GFN1-xTB (tight binding) gives In2AlGaP2As2 in Pm (3 + 3 superlattice) a volume per atom of 23.8 Å³ per atom.
GGA-PBEsol predicts that TiNbCuRuAl4 in P-4m2 (2 + 2 superlattice) has a volume per atom of 14.8 Å³ per atom.
r²SCAN predicts that wurtzite GaSb in P63mc has a volume per atom of 28.8 Å³ per atom.
GGA-PBEsol gives PdPtGeSi in Pmn21 (2 + 2 superlattice) a volume per atom of 15.4 Å³ per atom.
GGA-PBE predicts that Re1 W3 in P4₂/mmc has a volume per atom of 16.0 Å³ per atom.
MACE-MPA-0 (machine-learned potential) gives La1 Lu2 O6 Sc1 in P3m1 (periodic 2/2 multilayer) a volume per atom of 13.2 Å³ per atom.
MACE-MPA-0 (machine-learned potential) gives ordered In₀.₅Ga₀.₅Sb in P3m1 a volume per atom of 32.9 Å³ per atom.
rev-vdW-DF2 gives Hf1 S2 Se2 Sn1 in P3m1 a volume per atom of 24.4 Å³ per atom.
GGA-PBE gives Cd1 Hg1 S1 Se1 in R3m a volume per atom of 28.4 Å³ per atom.
r²SCAN predicts that AgCu2In in P4/mmm has a volume per atom of 15.3 Å³ per atom.
GGA-PBEsol predicts that ordered Sc₀.₅In₀.₅N in P3m1 (periodic 3/3 multilayer) has a volume per atom of 14.4 Å³ per atom.
GGA-PBE predicts that B1 Li2 Sb1 in Fm3̄m has a volume per atom of 15.2 Å³ per atom.